Simulation summary

| compound | space group | functional | remark | total energy with respect to the Pnnm structure [meV atom⁻¹] |
|---|---|---|---|---|
| Pt2B | P63/mmc | WC | doubtful: it includes the strain energy of another functional's geometry | 57.92 |